Compound & System & Theory & Remark & Result \\
\hline
InGaZnO4 (R3m) with Sc on 6.25% of the Zn sites (7.7×10²⁰ cm⁻³) & crystal with Ga and Zn in separate layers, periodic array of neutral dopants, at the undoped r2SCAN lattice, no spin-orbit coupling & r2SCAN meta-GGA & not checked against measurements & EF − E_CBM of the pure host at equal electron concentration with a homogeneous compensating background charge 1.003 eV \\
InN (P63mc) with Si on 2.78% of the In sites (8.9×10²⁰ cm⁻³) & periodic array of neutral dopants, at the undoped r2SCAN lattice, no spin-orbit coupling & HSE06 on r²SCAN geometries & not checked against measurements & EF − EC (rigid-band approximation, undoped host at the same electron concentration) 1.563 eV; rigid-band density of states at the Fermi level of the undoped host at the same electron concentration 1.5e+21 per eV per cm³ \\
P-site-doped GaP (F-43m) with 7.7×10²⁰ Se atoms per cm³ (3.12% of that sublattice) & periodic array of neutral dopants, at the undoped r2SCAN lattice, no spin-orbit coupling & LAK on r²SCAN geometries & not checked against measurements & EF − EC (rigid-band approximation, undoped host at the same electron concentration) 0.212 eV; rigid-band density of states at the Fermi level of the undoped host at the same electron concentration 5.9e+21 per eV per cm³ \\
Cl_O-doped α-Ga2O3 (R-3c) at 2.08% O-site occupancy (1.3×10^21 cm^-3) & periodic array of neutral dopants, at the undoped r2SCAN lattice, no spin-orbit coupling & TASK on r²SCAN geometries & not checked against measurements & EF − E_CBM of the pure host at equal electron concentration with a homogeneous compensating background charge 1.214 eV \\
Ta-doped ZnO (P63mc, 1.39% of Zn sites substituted, 5.9×10²⁰ cm⁻³) & periodic array of neutral dopants, at the undoped r2SCAN lattice, site symmetry 3m, no spin-orbit coupling & LAK on r²SCAN geometries & not checked against measurements; another form is close in energy, and other methods may prefer it & EF − EC (rigid-band approximation, undoped host at the same electron concentration) 0.835 eV; rigid-band density of states at the Fermi level of the undoped host at the same electron concentration 1.4e+21 per eV per cm³ \\
As-site-doped BAs (F-43m) with 5.7×10²⁰ Te atoms per cm³ (1.56% of that sublattice) & periodic array of neutral dopants, at the undoped r2SCAN lattice, no spin-orbit coupling & TASK on r²SCAN geometries & not checked against measurements & Fermi level position with respect to the conduction band edge (EF − Ec) 0.198 eV \\
bulk AlAs (F-43m) in which Se substitutes for 6.25% of the As (N_Se = 1.4×10²¹ cm⁻³) & periodic array of neutral dopants, at the undoped r2SCAN lattice, no spin-orbit coupling & TASK on r²SCAN geometries & not checked against measurements & EF − E_CBM of the pure host at equal electron concentration with a homogeneous compensating background charge 0.542 eV \\
α-phase Ga2O3 (R-3c) where Si occupies 1.56% of the Ga sites, dopant density 6.5 × 10²⁰ cm⁻³ & periodic array of neutral dopants, at the undoped r2SCAN lattice, no spin-orbit coupling & LAK on r²SCAN geometries & not checked against measurements & EF − E_CBM of the pure host at equal electron concentration with a homogeneous compensating background charge 0.865 eV \\
Te-substituted InN (P63mc, N-site dopant fraction 6.25%, dopant concentration 2.0×10²¹ cm⁻³) & periodic array of neutral dopants, at the undoped r2SCAN lattice, no spin-orbit coupling & LAK on r²SCAN geometries & not checked against measurements & EF − EC (rigid-band approximation, undoped host at the same electron concentration) 2.016 eV; rigid-band density of states at the Fermi level of the undoped host at the same electron concentration 2.9e+21 per eV per cm³ \\
Hf-substituted ZnO (P63mc, Zn-site dopant fraction 6.25%, dopant concentration 2.6×10²¹ cm⁻³) & periodic array of neutral dopants, at the undoped r2SCAN lattice, site symmetry 3m, no spin-orbit coupling & TASK on r²SCAN geometries & not checked against measurements; another form is close in energy, and other methods may prefer it; the Fermi level is uncertain & Fermi level position with respect to the conduction band edge (EF − Ec) 2.206 eV \\
ZnTe (F-43m) with Al on 6.25% of the Zn sites (1.1×10²¹ cm⁻³) & periodic array of neutral dopants, at the undoped r2SCAN+rVV10 lattice, no spin-orbit coupling & r2SCAN meta-GGA & not checked against measurements; the sampled k-points may miss some valleys & EF − E_CBM of the pure host at equal electron concentration with a homogeneous compensating background charge 0.689 eV \\
orthorhombic MgZnO2 (Pmc2₁) doped with Cl at 1.56% of the O sites, i.e. 6.6×10²⁰ Cl per cm³ & ordered alloy, periodic array of neutral dopants, site beside 2 Mg and 2 Zn, at the undoped r2SCAN lattice, site symmetry m, no spin-orbit coupling & TASK on r²SCAN geometries & not checked against measurements; another form is close in energy, and other methods may prefer it & EF − E_CBM of the pure host at equal electron concentration with a homogeneous compensating background charge 0.691 eV \\
As-doped ZnO (P63mc, 1.39% of Zn sites substituted, 5.9×10²⁰ cm⁻³) & periodic array of neutral dopants, at the undoped r2SCAN lattice, site symmetry m, no spin-orbit coupling & TASK on r²SCAN geometries & not checked against measurements; another form is close in energy, and other methods may prefer it & EF − EC (rigid-band approximation, undoped host at the same electron concentration) 0.789 eV; rigid-band density of states at the Fermi level of the undoped host at the same electron concentration 1.4e+21 per eV per cm³ \\